At the hybrid DFT (HSE06) level, GaAlSb2 (space group P-4m2) shows a volume of 29.1 Å³ per atom.
At the DFT (r2SCAN) level, Sr2ThS3 (space group C2/m) shows a volume of 25.6 Å³ per atom.
According to hybrid DFT (HSE06), BiCaO2I (space group Cmcm) has a volume of 21.8 Å³ per atom.
At the DFT (r2SCAN) level, ZrVO7P (space group Pca21) shows a volume of 16.4 Å³ per atom.